| Crystal | Space group | System | Method | Remark | Quadrupole coupling eQVzz/h of ⁴⁷Ti [MHz] | Net spin on the atom (in its Voronoi cell) [electrons] |
|---|---|---|---|---|---|---|
| anatase TiO2 | I41/amd | substitutional Sc impurity at the Ti site (Sc_Ti), charge 0, spin 1/2, about C2v symmetry, nucleus: Ti with 6 O at 1.83 to 2.09 Å, 2.09 Å from the atom with the most spin, mean of 2 alike | r²SCAN on HSE06 geometries | a lower, rearranged state exists | 21.7 | -0.023 |